Computed values

a-InGaZnO4 cooled at a rate of 270 × 10¹² K/s, H atom (neighbours Zn at 1.65 Å (which has 3 O), Ga at 1.80 Å (4 O); nearest O at 2.48 and 2.53 Å) at an O vacancy holding one H (charge +1; as H on metal; the missing O was bonded to 1 In and 2 Zn; nearest metals Zn at 1.8 Å, In at 2.2 Å, Zn at 2.3 Å, In at 2.8 Å and Ga at 3.1 Å)
functional: LAK on r2SCAN geometries
remark: such values missed their lab check, which had only other elements; a learned potential made the glass; includes a lasting rearrangement of the glass
quadrupole coupling C_Q of ²H: 0.072 MHz
field-gradient asymmetry η: 0.15